BaCl2, (001) film, about 9 Å thick, with I for the outermost Cl / LDA / calculated lowest direct bandgap 4.132 eV